Relaxed structures from a DFT study of these cases:
- N on O's site with added H near the interface of amorphous Al2O3 on amorphous InGa3Zn2O8
- N on O's site near the interface of amorphous Al2O3 on amorphous InGa3Zn2O8

They can include metastable forms and reference structures, such as a clean host or a free molecule. Learned potentials proposed many of the starting structures, and made any amorphous part.

A periodic cell (Al52Ga30HIn10NO157Zn20, charge +2), relaxed in r2SCAN:
271
Lattice="11 0 0 0 11 0 0 0 25.3497" pbc="T T T"
O 7.854 9.348 0.218
Ga 8.326 3.898 0.284
O 0.29 9.894 0.304
In 2.538 3.859 0.409
Zn 7.506 0.289 0.634
Zn 3.636 0.629 0.69
O 5.58 7.16 0.658
Ga 9.578 9.079 0.933
Ga 5.538 5.21 0.954
Ga 3.436 7.305 1.023
O 8.939 5.468 1.125
O 5.825 3.178 1.19
O 3.679 5.429 1.16
O 1.515 7.707 1.22
In 10.983 6.178 1.257
O 8.99 2.817 1.634
O 3.012 2.255 1.668
Zn 10.934 2.866 1.701
O 3.285 10.071 1.748
O 0.377 0.988 1.784
Zn 1.436 9.664 1.932
O 6.244 0.336 2.142
O 8.972 10.54 2.12
O 0.764 4.463 2.337
O 9.847 7.773 2.331
Ga 6.009 2.074 2.611
O 5.989 5.486 2.798
Zn 8.286 6.365 2.761
O 3.933 7.776 2.794
Ga 10.27 0.364 3.142
O 7.241 7.963 3.093
Zn 8.676 3.617 3.321
Ga 2.785 1.98 3.446
Ga 5.615 7.253 3.376
In 7.258 9.989 3.409
Ga 3.838 9.845 3.471
O 0.342 9.808 3.612
O 4.612 2.521 3.856
Zn 4.732 4.556 3.891
O 0.92 6.706 3.903
O 7.233 2.412 3.958
Ga 10.671 8.049 3.971
Ga 1.236 4.801 4.086
O 2.838 0.322 4.151
O 9.948 1.817 4.285
O 8.689 5.208 4.317
Zn 2.771 7.116 4.314
O 5.413 9.738 4.398
O 1.715 2.927 4.566
O 3.078 5.192 4.702
O 8.573 10.64 4.925
O 2.944 8.883 5.047
Zn 1.576 10.297 5.128
Ga 8.253 1.478 5.231
O 5.167 7.18 5.2
Ga 5.431 2.425 5.559
O 5.848 4.235 5.629
O 9.99 7.955 5.656
Zn 10.663 2.87 5.817
O 0.47 4.667 5.828
Ga 4.626 8.819 5.978
O 6.6 1.148 6.167
In 7.757 4.954 6.209
Zn 4.75 5.81 6.433
O 8.708 2.843 6.511
In 2.386 3.831 6.529
Zn 10.651 6.255 6.602
In 8.986 9.488 6.645
O 3.984 2.404 6.736
O 0.485 10.266 6.677
O 4.497 10.404 7.009
O 6.969 9.078 7.192
O 0.871 2.406 7.401
Ga 6.282 10.777 7.408
O 9.09 5.72 7.541
O 1.183 7.017 7.533
Zn 1.488 0.565 7.669
O 6.253 5.937 7.703
O 3.569 5.056 7.779
O 4.148 7.982 7.786
Ga 0.726 8.727 7.752
O 8.645 0.19 8.008
Ga 4.359 1.86 8.442
In 7.927 2.183 8.456
O 9.973 8.889 8.522
Zn 2.786 6.694 8.63
O 6.034 1.119 8.738
Ga 3.783 9.72 8.657
In 6.108 7.763 8.784
O 3.045 0.682 8.869
O 1.953 9.429 8.883
Ga 5.378 4.772 8.991
Ga 0.227 2.643 9.146
O 7.043 3.929 9.19
Zn 8.695 5.061 9.301
O 0.099 0.792 9.649
O 9.527 3.126 9.584
O 5.393 9.623 9.641
O 4.391 3.228 9.683
Ga 9.492 10.769 9.653
O 1.47 3.843 9.778
O 4.877 6.248 10.039
Ga 9.446 7.829 9.968
O 7.677 7.351 10.123
O 10.07 6.164 10.349
Zn 1.736 10.94 10.283
Zn 6.222 0.153 10.541
O 8.157 0.81 10.573
O 2.185 6.795 10.68
Ga 2.918 3.191 10.761
O 9.825 9.411 10.992
In 0.75 5.299 11.194
O 2.838 9.764 11.282
O 2.303 1.61 11.467
In 9.104 2.37 11.671
Ga 4.059 6.131 11.675
Zn 7.384 6.62 11.918
Ga 2.102 8.254 11.89
O 3.121 4.517 12.05
H 9.261 5.087 12.034
O 5.256 0.833 12.102
O 10.842 3.5 12.079
O 8.342 4.8 12.118
Zn 3.549 0.103 12.46
O 5.749 5.759 12.618
Ga 1.017 1.478 12.822
Ga 9.833 9.17 12.833
O 3.525 7.498 12.859
O 10.217 1.016 12.976
O 8.221 8.145 12.96
O 0.54 8.302 12.997
O 7.744 2.358 13.327
O 0.455 5.672 13.296
Ga 6.313 1.226 13.519
N 5.905 4.478 13.491
O 1.899 10.994 13.526
Zn 4.013 3.999 13.708
Al 0.121 4.035 13.848
Al 7.857 4.179 13.779
O 1.375 2.78 14.007
Al 0.551 7.074 14.332
Ga 7.175 8.786 14.328
O 6.7 10.546 14.28
O 9.679 9.979 14.488
O 9.508 3.862 14.558
Al 3.711 7.545 14.652
Ga 9.673 0.87 14.804
O 7.699 5.747 14.752
Al 5.88 5.683 15.016
O 4.086 5.812 14.984
O 5.763 7.647 14.971
O 3.383 9.287 15.114
O 5.6 1.629 15.232
O 2.025 6.926 15.222
Al 2.058 10.513 15.185
O 3.283 3.519 15.503
O 10.231 7.386 15.457
Al 1.57 2.57 15.811
O 0.815 4.351 15.786
Al 2.52 5.251 15.815
O 2.415 1.018 16.021
O 10.705 1.937 15.997
Al 8.642 6.639 15.97
O 8.085 8.438 16.015
Al 6.512 0.259 16.054
O 8.32 0.523 16.067
Al 9.972 9.087 16.066
O 0.692 9.769 16.064
Al 4.809 2.902 16.227
O 5.906 4.293 16.322
Al 9.941 3.679 16.368
O 5.724 9.804 16.614
Al 4.071 9.372 16.755
O 8.244 3.055 16.904
Al 6.312 8.102 16.91
O 9.177 5.265 16.955
O 7.015 6.44 17.16
O 4.319 7.7 17.195
Al 7.399 4.582 17.282
Al 8.219 1.477 17.568
O 2.657 5.37 17.567
O 2.943 10.262 17.624
O 4.345 2.149 17.706
O 1.679 2.637 17.764
Al 1.22 9.687 17.787
O 6.587 0.943 17.863
Al 2.804 1.111 17.913
O 10.255 9.185 18.073
O 10.479 3.538 18.202
Al 2.999 7.005 18.184
O 1.53 8.017 18.23
Al 1.342 4.384 18.391
Al 0.08 1.879 18.541
O 0.986 0.264 18.59
O 9.489 0.956 18.624
O 0.288 5.783 18.629
O 6.889 8.476 18.56
Al 9.613 5.098 18.918
Al 7.398 6.806 19.005
Al 10.892 7.47 18.986
Al 5.307 1.579 19.124
O 7.627 4.816 19.055
O 9.145 6.914 19.091
Al 9.571 10.326 19.359
O 3.536 0.941 19.629
O 4.689 9.256 19.661
O 3.535 6.749 19.82
Al 6.424 9.722 19.76
O 6.144 2.857 20.146
O 2.004 4.243 20.099
O 6.055 6.402 20.125
O 8.111 10.097 20.229
O 0.603 1.931 20.258
O 5.922 0.407 20.391
Al 1.069 0.184 20.491
Al 6.264 4.643 20.527
O 2.156 9.751 20.588
Al 3.816 10.462 20.613
O 9.905 4.753 20.654
O 0.288 7.524 20.716
Al 4.921 7.742 20.655
O 10.543 10.345 20.799
Al 3.042 5.463 20.886
Al 1.422 3.034 21.279
O 4.485 4.555 21.381
O 6.398 8.704 21.374
Al 6.747 1.682 21.503
Al 0.141 5.839 21.552
Al 1.813 8.168 21.573
O 8.416 2.361 21.947
O 3.664 8.194 21.916
Al 7.778 9.63 21.928
O 7.315 4.865 22.025
O 1.886 6.237 21.968
Al 8.998 4.215 22.093
O 1.117 0.43 22.284
O 2.791 2.449 22.277
O 0.473 3.957 22.403
O 4.034 10.95 22.405
Al 4.267 3.348 22.65
Al 10.739 10.217 22.626
O 7.103 0.115 22.724
O 5.747 2.41 22.822
O 9.874 5.975 22.823
O 9.221 9.071 22.77
Al 2.603 0.815 23.045
O 0.922 8.854 23.069
O 5.112 6.402 23.31
Al 6.673 5.752 23.421
Al 4.272 7.882 23.512
Al 5.468 10.802 23.48
Al 8.807 1.749 23.578
Al 9.345 7.458 23.569
O 10.095 0.553 23.922
O 9.349 3.594 23.954
O 7.656 7.122 23.995
Al 0.12 3.969 24.091
O 5.487 9.119 24.062
O 4.149 3.474 24.413
O 2.198 0.526 24.702
Al 5.782 2.564 24.747
O 2.961 7.995 24.667
O 6.714 4.589 24.814
Al 1.138 8.391 24.811
O 5.196 0.828 24.89
O 7.595 1.925 24.87
O 0.982 5.173 25.01
O 10.352 7.697 25.006
Al 6.648 8.181 25.043
O 0.627 2.605 25.107
Al 0.501 0.747 25.266

A periodic cell (Al52Ga30HIn10NO157Zn20, charge +2), relaxed in r2SCAN:
271
Lattice="11 0 0 0 11 0 0 0 25.3497" pbc="T T T"
Ga 8.352 3.869 0.22
O 7.848 9.367 0.235
O 0.276 9.904 0.299
In 2.515 3.894 0.425
Zn 7.525 0.316 0.686
Zn 3.602 0.662 0.677
O 5.604 7.197 0.742
Ga 9.575 9.089 0.921
Ga 5.538 5.232 0.954
Ga 3.435 7.333 1.007
O 8.939 5.437 1.14
O 5.785 3.184 1.211
O 3.68 5.458 1.174
In 10.966 6.184 1.222
O 1.51 7.717 1.205
O 8.972 2.792 1.614
O 2.979 2.281 1.674
Zn 10.919 2.872 1.684
O 0.364 0.991 1.786
O 3.277 10.105 1.751
Zn 1.429 9.686 1.912
O 8.971 10.546 2.136
O 6.25 0.338 2.173
O 0.756 4.472 2.333
O 9.85 7.781 2.324
Ga 6.009 2.077 2.614
Zn 8.284 6.388 2.721
O 5.991 5.489 2.805
O 3.92 7.807 2.799
O 7.254 7.964 3.148
Ga 10.273 0.372 3.151
Zn 8.657 3.652 3.254
Ga 5.609 7.262 3.345
Ga 2.773 1.979 3.444
In 7.266 9.989 3.432
Ga 3.836 9.861 3.466
O 0.35 9.816 3.614
Zn 4.715 4.543 3.848
O 4.606 2.515 3.857
O 0.928 6.716 3.925
O 7.238 2.437 3.964
Ga 10.678 8.059 3.958
Ga 1.229 4.815 4.077
O 2.838 0.331 4.169
O 9.967 1.825 4.316
O 8.728 5.221 4.274
Zn 2.777 7.133 4.313
O 5.407 9.762 4.405
O 1.716 2.936 4.575
O 3.087 5.199 4.702
O 8.603 10.65 4.926
O 2.942 8.893 5.071
Zn 1.57 10.302 5.133
Ga 8.27 1.49 5.22
O 5.179 7.206 5.194
Ga 5.467 2.423 5.537
O 5.86 4.244 5.591
O 10.032 7.981 5.663
Zn 10.697 2.882 5.825
O 0.49 4.683 5.837
Ga 4.628 8.846 5.97
O 6.623 1.128 6.142
In 7.779 4.958 6.121
Zn 4.773 5.806 6.381
O 8.701 2.866 6.529
In 2.421 3.844 6.496
Zn 10.699 6.295 6.586
O 4.04 2.452 6.746
In 9.06 9.527 6.653
O 0.512 10.297 6.707
O 4.542 10.427 7.021
O 7.054 9.093 7.221
O 0.933 2.451 7.442
Ga 6.325 10.781 7.423
O 9.102 5.72 7.46
O 1.205 7.05 7.58
Zn 1.529 0.588 7.708
O 6.266 5.833 7.707
O 3.561 5.109 7.765
O 4.201 8.012 7.797
Ga 0.779 8.767 7.794
O 8.752 0.218 8.011
Ga 4.423 1.894 8.442
In 8.051 2.184 8.473
O 10.038 8.956 8.58
O 6.13 1.203 8.715
Zn 2.815 6.767 8.684
Ga 3.849 9.746 8.678
In 6.166 7.742 8.758
O 3.126 0.718 8.875
Ga 5.209 4.853 8.944
O 2.007 9.506 8.901
Ga 0.313 2.716 9.186
Zn 8.855 5.189 9.253
O 7.044 4.019 9.445
O 9.59 3.223 9.539
O 5.522 9.674 9.585
O 0.186 0.853 9.703
O 4.432 3.273 9.674
Ga 9.599 10.779 9.654
O 1.518 3.885 9.947
O 4.851 6.325 9.991
O 7.785 7.146 9.972
Ga 9.475 7.887 10.017
Zn 1.894 0.055 10.333
O 10.18 6.25 10.315
H 6.956 3.797 10.393
Zn 6.331 0.173 10.529
O 8.242 0.921 10.511
O 2.257 6.94 10.732
Ga 3.033 3.293 10.882
O 9.707 9.448 11.049
In 0.782 5.417 11.258
O 3.015 9.806 11.263
O 2.444 1.671 11.534
In 9.305 2.277 11.705
Ga 4.127 6.502 11.703
Zn 7.432 6.4 11.772
O 5.371 0.997 11.983
O 3.421 4.7 12.023
Ga 2.122 8.407 11.972
O 10.584 3.788 12.154
O 7.271 4.332 12.284
O 5.792 7.125 12.402
Zn 3.807 0.054 12.515
O 10.425 0.896 12.856
Ga 1.208 1.321 12.905
O 8.356 7.843 12.95
Ga 9.764 9.076 12.904
O 0.54 8.314 12.986
O 3.327 7.543 13.093
Ga 6.277 1.855 13.298
N 6.176 3.777 13.332
O 0.799 5.638 13.34
O 8.16 2.082 13.597
Ga 6.631 8.346 13.561
O 2.136 10.888 13.552
Zn 4.281 4.282 13.679
O 6.526 10.147 13.787
Al 0.16 4.087 13.878
O 1.322 2.75 13.965
Al 7.922 4.05 14.013
Al 0.774 7.081 14.303
O 9.689 9.99 14.499
Ga 9.5 0.892 14.659
O 9.562 4.061 14.655
O 7.553 5.644 14.8
Al 3.758 7.551 14.903
O 5.583 1.492 15.035
O 4.252 5.763 15.003
O 5.832 7.667 15.141
O 3.519 9.325 15.192
O 10.374 7.287 15.321
Al 2.156 10.454 15.253
Al 6.475 10.925 15.346
O 3.357 3.481 15.398
O 2.118 6.856 15.373
Al 5.925 5.86 15.636
Al 1.518 2.539 15.776
O 0.874 4.302 15.791
Al 2.577 5.148 15.831
Al 8.822 6.52 15.769
O 8.078 0.427 15.928
O 10.592 1.923 15.883
O 2.378 1.017 16.011
Al 10.029 8.989 16.012
O 0.754 9.669 16.046
Al 4.813 2.748 16.14
O 8.35 8.229 16.151
Al 9.875 3.581 16.433
O 5.904 4.151 16.387
O 5.827 9.849 16.559
Al 6.693 8.26 16.781
Al 4.185 9.359 16.873
O 8.168 2.904 16.957
O 9.07 5.204 16.959
O 4.142 7.635 17.057
O 6.767 6.387 17.197
Al 7.383 4.461 17.377
Al 8.045 1.243 17.512
O 4.42 1.988 17.636
O 2.677 5.281 17.587
O 2.949 10.253 17.604
O 1.65 2.608 17.744
Al 1.222 9.646 17.795
Al 2.782 1.081 17.906
Al 2.938 6.956 18.148
O 10.295 9.144 18.092
O 10.434 3.493 18.205
O 1.505 7.979 18.248
O 6.63 0.64 18.36
Al 1.32 4.351 18.384
O 9.475 0.85 18.47
Al 0.035 1.827 18.539
O 6.957 8.552 18.512
O 1 0.248 18.576
O 0.243 5.749 18.591
Al 9.577 5.084 18.97
Al 7.358 6.848 18.975
Al 10.865 7.452 18.976
O 7.609 4.801 19.1
O 9.109 6.888 19.099
Al 5.239 1.579 19.206
Al 9.569 10.286 19.34
Al 6.47 10.055 19.468
O 3.496 0.979 19.643
O 4.766 9.38 19.562
O 3.549 6.794 19.774
O 6.063 2.917 20.14
O 1.999 4.26 20.091
O 6.051 6.455 20.112
O 0.584 1.927 20.246
O 8.088 10.171 20.235
Al 1.093 0.179 20.482
Al 6.232 4.708 20.546
O 5.771 0.463 20.634
Al 4.975 7.858 20.586
O 2.21 9.774 20.588
O 9.896 4.717 20.686
O 0.293 7.51 20.694
Al 3.89 10.514 20.661
O 10.559 10.329 20.764
Al 3.046 5.513 20.855
Al 1.41 3.044 21.265
O 4.471 4.609 21.409
Al 6.665 1.81 21.494
Al 1.828 8.177 21.54
O 6.34 8.713 21.459
Al 0.149 5.84 21.568
O 3.696 8.212 21.87
Al 7.724 9.62 21.885
O 8.347 2.358 21.961
O 7.282 4.887 22.039
O 1.905 6.271 21.956
Al 8.963 4.214 22.141
O 1.094 0.433 22.278
O 2.783 2.451 22.266
O 0.517 3.996 22.41
O 4 10.939 22.485
Al 10.724 10.197 22.592
Al 4.222 3.394 22.674
O 9.193 9.07 22.718
O 7.2 0.133 22.846
O 9.872 6.033 22.791
O 5.711 2.458 22.854
O 0.918 8.854 23.046
Al 2.57 0.826 23.056
O 5.089 6.407 23.439
Al 8.553 1.405 23.47
Al 6.656 5.767 23.451
Al 9.325 7.483 23.549
Al 4.279 7.916 23.48
Al 5.466 10.816 23.515
O 10.035 0.489 23.889
O 9.325 3.733 23.938
O 7.651 7.125 24.031
Al 0.089 3.968 24.08
O 5.475 9.142 24.104
O 4.108 3.492 24.436
O 2.963 8.029 24.65
O 2.155 0.549 24.71
Al 5.756 2.597 24.773
O 6.69 4.583 24.834
Al 1.134 8.404 24.789
O 5.184 0.858 24.912
O 7.583 1.933 24.874
O 0.972 5.168 25.004
O 10.339 7.715 24.993
O 0.564 2.6 25.101
Al 6.64 8.195 25.06
Al 0.448 0.755 25.245

A periodic cell (Al52Ga30HIn10NO157Zn20, charge +3, net moment 1 μB), relaxed in r2SCAN:
271
Lattice="11 0 0 0 11 0 0 0 25.3497" pbc="T T T"
Ga 8.334 3.873 0.229
O 7.812 9.358 0.216
O 0.299 9.884 0.283
In 2.556 3.862 0.381
Zn 7.376 0.281 0.608
Zn 3.653 0.66 0.704
O 5.599 7.129 0.659
Ga 9.562 9.107 0.882
Ga 5.555 5.198 0.98
Ga 3.453 7.277 1.03
O 8.921 5.44 1.099
O 5.839 3.193 1.187
O 3.691 5.409 1.188
In 10.957 6.186 1.228
O 1.519 7.697 1.228
O 9.069 2.775 1.524
Zn 0.012 2.867 1.615
O 0.424 0.989 1.722
O 3.022 2.281 1.695
O 3.291 10.158 1.849
Zn 1.466 9.649 1.881
O 8.962 10.544 2.097
O 6.247 0.4 2.236
O 0.713 4.486 2.333
O 9.818 7.798 2.284
Ga 6.05 2.162 2.653
Zn 8.246 6.411 2.658
O 5.997 5.503 2.845
O 3.953 7.774 2.802
Ga 10.282 0.396 3.041
O 7.237 7.975 3.136
Zn 8.828 3.674 3.152
In 7.281 9.998 3.42
Ga 2.807 2.018 3.47
Ga 5.614 7.27 3.457
Ga 3.875 9.917 3.542
O 0.343 9.837 3.551
O 4.629 2.629 3.89
O 7.325 2.611 3.904
Zn 4.692 4.662 3.939
O 0.862 6.745 3.91
Ga 10.624 8.094 3.915
Ga 1.162 4.84 4.073
O 9.996 1.835 4.198
O 8.836 5.257 4.162
O 2.932 0.411 4.316
Zn 2.723 7.135 4.254
O 5.443 9.671 4.455
O 1.699 2.958 4.573
O 3.01 5.228 4.673
O 8.58 10.705 4.92
O 2.951 8.877 5.028
Zn 1.534 10.251 5.021
Ga 8.282 1.55 5.109
O 5.199 7.109 5.299
Ga 5.376 2.518 5.599
O 10.037 8.134 5.636
Zn 10.836 2.764 5.729
O 5.896 4.288 5.779
O 0.398 4.708 5.816
O 6.558 1.181 5.948
In 7.936 4.829 5.97
Ga 4.584 8.75 5.997
O 8.782 2.843 6.431
In 2.353 4.021 6.522
Zn 10.667 6.401 6.531
Zn 4.889 5.817 6.699
In 9.075 9.63 6.675
O 3.932 2.378 6.807
O 0.924 10.516 6.775
O 4.425 10.422 6.975
Zn 2.353 0.829 7.114
O 7.055 9.248 7.196
Ga 6.214 10.877 7.183
O 1.085 2.399 7.3
O 9.012 5.849 7.357
O 1.182 7.224 7.41
O 3.429 5.194 7.784
O 4.303 8.011 7.841
Ga 0.885 8.96 7.767
O 9 0.326 7.95
O 6.189 5.966 8.133
In 8.164 2.204 8.419
Ga 4.539 1.971 8.53
Zn 2.712 6.838 8.527
O 6.2 1.173 8.582
O 10.143 9.057 8.573
Ga 3.928 9.734 8.714
In 6.366 7.929 8.758
O 3.269 0.718 8.948
Ga 0.469 2.581 9.032
O 2.159 9.288 9.037
Zn 9.037 5.117 9.116
O 9.818 3.237 9.419
O 7.402 3.902 9.376
Ga 5.809 4.762 9.462
Ga 9.731 10.87 9.647
O 5.52 9.656 9.691
O 0.278 0.91 9.848
O 4.587 3.332 9.755
O 1.621 3.831 9.757
O 7.929 7.511 10.073
Ga 9.702 7.988 10.089
O 10.331 6.275 10.167
Zn 1.851 10.925 10.167
Zn 6.523 0.173 10.423
O 8.331 0.984 10.42
O 2.42 6.836 10.678
Ga 3.044 3.24 10.76
O 5.537 5.931 10.906
O 10.076 9.581 11.071
In 0.82 5.282 11.181
O 2.866 9.869 11.407
In 9.117 2.661 11.523
Zn 7.48 6.248 11.504
O 2.561 1.679 11.601
Ga 3.927 6.142 11.708
O 5.593 0.823 11.96
Ga 2.269 8.292 11.965
Zn 3.882 0.216 12.097
O 0.035 3.446 12.106
O 3.023 4.567 12.053
O 8.25 4.557 12.095
O 10.2 1.051 12.701
Ga 0.984 1.681 12.659
Ga 10.709 10.043 12.813
O 3.658 7.487 12.936
O 7.675 7.651 12.974
O 0.73 8.372 13.007
O 0.57 5.729 13.25
N 5.317 3.206 13.397
O 1.328 10.947 13.449
Ga 6.256 1.439 13.57
O 7.995 2.211 13.635
H 7.796 6.904 13.612
Zn 3.442 3.584 13.759
Al 7.999 4.148 13.804
O 6.099 4.236 13.801
Al 0.229 4.124 13.879
O 1.551 2.836 13.984
Ga 6.969 8.816 14.236
O 6.577 10.568 14.248
Al 0.562 7.131 14.31
O 9.563 10.088 14.255
O 9.608 4.062 14.531
Ga 9.381 1.055 14.565
O 7.607 5.714 14.753
Al 3.701 7.503 14.765
O 4.068 5.687 14.942
O 5.644 7.621 15.022
O 3.237 9.312 15.06
Al 1.864 10.504 15.082
Al 5.814 5.597 15.248
O 2.013 6.884 15.253
O 10.137 7.428 15.32
O 5.518 1.552 15.375
O 10.607 1.998 15.764
O 3.196 3.461 15.75
O 0.805 4.348 15.767
Al 9.795 9.183 15.803
O 2.319 0.951 15.948
Al 1.499 2.509 15.856
Al 2.511 5.214 15.87
O 7.992 8.453 15.894
Al 6.485 0.202 16.035
O 8.32 0.392 16.035
Al 8.596 6.663 15.951
O 0.528 9.741 16.006
Al 9.946 3.724 16.32
Al 4.71 2.779 16.386
O 5.803 4.203 16.498
O 5.608 9.817 16.632
O 8.239 3.051 16.749
Al 3.926 9.439 16.705
O 9.123 5.29 16.934
Al 6.18 8.107 16.876
O 6.9 6.418 17.078
O 4.165 7.723 17.095
Al 7.387 4.532 17.281
Al 8.281 1.468 17.431
O 2.599 5.373 17.608
O 2.803 10.232 17.671
O 6.65 0.998 17.797
O 1.579 2.589 17.779
Al 1.032 9.659 17.753
O 4.25 1.963 17.898
Al 2.635 1.021 18.071
O 10.407 3.538 18.159
Al 2.897 7.033 18.181
O 1.424 7.997 18.198
O 10.203 9.176 18.17
Al 1.29 4.375 18.41
O 0.829 0.263 18.535
O 6.79 8.452 18.517
O 9.409 0.997 18.631
Al 10.981 1.896 18.627
O 0.228 5.769 18.657
Al 9.558 5.099 18.923
Al 5.554 1.626 19.049
O 7.589 4.805 19.024
Al 7.326 6.797 18.969
Al 10.806 7.483 19.002
O 9.063 6.899 19.066
Al 9.548 10.365 19.379
O 4.613 9.249 19.66
Al 6.35 9.708 19.744
O 3.5 6.739 19.79
O 2.935 0.804 19.898
O 6.212 2.862 20.149
O 1.994 4.194 20.082
O 6.014 6.386 20.108
O 8.045 10.111 20.192
O 5.814 0.425 20.315
O 0.476 1.938 20.308
Al 1.15 0.192 20.453
Al 6.246 4.646 20.535
O 9.843 4.718 20.646
Al 4.872 7.724 20.639
O 2.019 9.57 20.59
O 0.186 7.456 20.742
Al 3.641 10.338 20.66
Al 3.022 5.433 20.846
O 10.522 10.414 20.805
Al 1.418 2.987 21.272
O 6.361 8.687 21.338
O 4.474 4.532 21.354
Al 6.726 1.646 21.521
Al 0.105 5.777 21.538
Al 1.735 8.082 21.575
O 1.866 6.201 21.932
O 3.637 8.169 21.913
Al 7.755 9.605 21.887
O 8.389 2.332 21.959
O 7.292 4.855 22.021
Al 8.961 4.176 22.086
O 1.15 0.387 22.28
O 2.773 2.463 22.322
O 0.479 3.967 22.367
O 4.011 10.902 22.414
Al 10.749 10.207 22.584
O 7.042 0.084 22.665
Al 4.253 3.353 22.652
O 9.198 9.061 22.742
O 5.717 2.39 22.813
O 9.865 5.929 22.842
Al 2.612 0.812 23.041
O 0.884 8.804 23.072
O 5.093 6.372 23.316
Al 6.663 5.745 23.419
Al 9.346 7.446 23.534
Al 4.254 7.857 23.502
Al 5.442 10.766 23.473
Al 8.836 1.741 23.578
O 10.113 0.542 23.911
O 9.369 3.566 23.93
O 7.652 7.116 23.977
Al 0.135 3.989 24.052
O 5.47 9.09 24.058
O 4.166 3.467 24.42
O 2.239 0.509 24.709
Al 5.795 2.565 24.731
O 2.962 7.979 24.681
O 7.589 1.914 24.841
O 6.718 4.568 24.794
Al 1.13 8.37 24.8
O 5.241 0.797 24.913
O 0.685 2.609 25.04
O 0.987 5.179 25.004
O 10.329 7.693 24.996
Al 6.641 8.162 25.026
Al 0.526 0.736 25.214
